Simulation summary

* Mg3Br4Cl2, 2D sheet: PW91 (remark: doubtful: the cell and its end members may not have kept one structure) alloy formation energy referenced to the corresponding MgCl2 and MgBr2 sheets 2.336 meV atom⁻¹